First-principles data

Formula; Case; Theory; Remark; Vacancy-hop activation energy relative to Cu self-diffusion (migration barrier difference minus binding energy) [eV]
Cu-site B in amorphous Cu50Ta50; mean over sites; PBEsol on r2SCAN geometries; "the same calculation in r2SCAN missed its lab check; a learned potential made the glass; only 1 site gave a value; sites were chosen for an easy hop of the host's atom"; -0.26